First-principles data

We ran r2SCAN+rVV10 on a single Au adatom on Cu(111) under 3% of biaxial compression and found that its adatom–Cu bond length (shortest) at the most stable site is 2.50 angstrom, its vertical distance above the outermost atom of the clean surface, at the minimum-energy site is 2.02 angstrom, its Bader charge q in the most favorable site is -0.28 e, its abs(ms) of the adatom from Hirshfeld partitioning, lowest-energy adsorption site is 0.00 Bohr magnetons and its hcp-hollow energy minus fcc-hollow energy is 0.011 eV.